We ran DFT-PBE on hexagonal Sr3SSe2 (space group P-6m2, no. 187) (in the Ca3SSe2 lattice) and found that its K_0 is 82 GPa.